ωB97M-V//r²SCAN+rVV10 gives the reaction OH* + CF3COOH → O2CCF3* + H2O (surface group's replacement) on hydroxylated α-Al2O3(0001), with 15.3 bridging OH per nm² (1.37 nm² cell) (remark: not checked against measurements) an energy change on going from the separated reactants to the separated products of -0.33 eV.
r2SCAN predicts that a Ga atom (bonded to 4 O; 3.08 Å from the defect) at interstitial H (charge -1; as H on metal; nearest metals In at 1.8 Å, Zn at 2.1 Å, In at 2.8 Å, Ga at 3.1 Å and Zn at 3.3 Å) in a-InGaZnO4 model prepared by cooling at 270 K/ps (remark: such values missed their lab check; a learned potential made the glass; usually not the lowest form at this charge; includes a lasting rearrangement of the glass) has a NQCC C_Q for Ga-71 of 20.3 MHz and an asymmetry η_Q of the quadrupole coupling tensor of 0.32.
r²SCAN on PBEsol geometries gives randomly placed interstitial O atoms in MoSi2 (I4/mmm) (5.8 per 100 lattice sites) an electronic density of states at the Fermi energy, N(E_F) of 0.077 states/(eV atom).
PBEsol predicts that polar orthorhombic Hf0.5Zr0.5O2 (space group 29) with a cation-site Ge fraction of 6.25% (ε = -3% (biaxial), (001) film, Hf15Zr15Ge2O64 SQS supercell, uniform P reversal, spacer and polar layers trading places) (remark: not checked against measurements) has a transition-state energy for polarization switching, relative to the initial polar state of 55.8 meV per formula unit, a reaction energy of polarization switching, E_final − E_initial, without dopant rearrangement of 1.5 meV per formula unit and a spontaneous polarization P_s (half the switched charge along c) of 57.5 μC cm⁻².
binary-encounter-Bethe (BEB) theory on Hartree-Fock orbitals with an ωB97M-V threshold predicts that gaseous RuOI2 (name: diiodooxoruthenium) (remark: not checked against measurements; Hartree-Fock's electronic state may differ from DFT's; a ground state's spin is unsure) has a total electron-impact ionization cross section at the peak of 15.1 Å² and an electron energy at the peak of the ionisation cross section of 64 eV.
rev-vdW-DF2//r²SCAN+rVV10 gives TaCl5 adsorbate on dimerized Si0.5Ge0.5(100), 2×1 reconstruction, every dimer atom carrying exactly one H (coverage 0.82 × 10¹⁴ cm⁻², molecular state) (remark: not checked against measurements; one random arrangement of the alloy) an energy of adsorption, negative when adsorption is favorable of -0.76 eV.
TASK on r²SCAN geometries predicts that cubic SiC (3C, F-43m) doped with 7.6×10²⁰ cm⁻³ Te (1.56% of the Si sites) (neutral dopants arranged periodically, fixed undoped r2SCAN cell, without spin-orbit interaction) (remark: the same calculation in HSE06 missed its lab check) has an E_F − E_VBM of 2.526 eV, a m*_opt (electrons) of 0.355 m0 and a bare plasma energy of 2.42 eV.
HSE06 predicts that D019 YAl3 (remark: not checked against measurements) has a spin-summed Fermi surface area of 17.1 Å⁻², a Fermi velocity averaged over the Fermi surface of 7.86 ×10⁵ m/s and an electronic density of states at the Fermi energy, N(E_F) of 0.291 states/(eV atom).